GaTiO2(AsO4) [P-1] / r2SCAN+rVV10 / average volume per atom: 11.3 Å^3/atom
CuTiSbS4 [I-42d] / r2SCAN+rVV10 / volumetric mass density: 4.32 g cm⁻³ / E_compound − E_competing phases: 33 meV/atom / cohesive energy of the solid: 4.27 eV per atom
NiBe2 [I4/mmm] / the RPA on formation and cohesion (on r2SCAN's orbitals) / ACFDT-RPA formation energy: -0.29 eV per atom / RPA cohesive energy: 3.83 eV per atom
NbCuSiSb [Cmcm] / r2SCAN+rVV10 / E_f: -0.35 eV per atom
Zr3NbNi2 [Fd-3m], (111) surface plane, non-spin-polarized / r²SCAN / E_surf: 2.03 J/m^2
Fe3Mo5O12 [P1] / r2SCAN+U / largest atom-resolved magnetic moment: 3.86 μB / μ0M: 0.31 T
Cd2Nb2O6F [Fd-3m] / r²SCAN / average volume per atom: 13.1 Å^3/atom
calcite calcium carbonate / r²SCAN / net magnetization: 0.00 Bohr magnetons per atom
Rh2WO7 [P21] / r2SCAN+rVV10 / E_f: -1.50 eV per atom
HfTaCr4 [F-43m] / r²SCAN / average volume per atom: 14.1 Å^3/atom
SbB2O3F3 [Cm] / r2SCAN+rVV10 / net magnetization: 0.00 Bohr magnetons per atom
titanium diselenide [P-31m] / r2SCAN+rVV10 / E_f: -1.16 eV per atom